BaCdAsF (P4/nmm), +0.75% uniaxial strain along [001] by GGA-PBEsol => average Poisson strain -0.200 %